Computed values

Within PBEsol ΔSCF on r2SCAN+rVV10 geometries, a surface Si atom (bonded to 4 O; 2.9 Å below the surface's top heavy atom; one of 4 alike) of Cl-covered α-cristobalite SiO$_{2}$(101) (Cl coverage = 4.9 nm⁻²) (remark: its lab check passed, but had no case like this) is found to have a Si 2p3/2 BE (vs. E$_{vac}$, one-point calibration to experiment) of 108.83 eV.
Within HSE06 ΔSCF on r2SCAN+rVV10 geometries, a surface Si atom (bonded to 3 Si, and to Si of the adsorbate; 0.3 Å below the adsorbate-free surface's top heavy atom) beside reacted SiHCl3 (split into Cl2HSi (on Si) and Cl (on Si)) on clean Si(100)-p(2×2) with buckled dimers (θ = 0.85 nm⁻²) (remark: its lab check passed, but had no case like this; other products may be lower) is found to have a Si 2p3/2 core-electron binding energy (CEBE) from the adsorbate-free substrate's vacuum level on a scale anchored to one measured line of 104.54 eV and a Si 2p3/2 BE shift from the substrate signal of 0.24 eV.